Calculated properties

We ran DFT-r2SCAN on the (110) facet of Ti-Ir-Al compound TiIr3Al2 (P4/mmm) and found that its surface energy is 2.51 J/m². When V2CAs MAX phase is calculated with r2SCAN, with independent particles, the film's extinction coefficient k at 193 nm is 2.33 and the film's refractive index n at 193 nm is 1.82.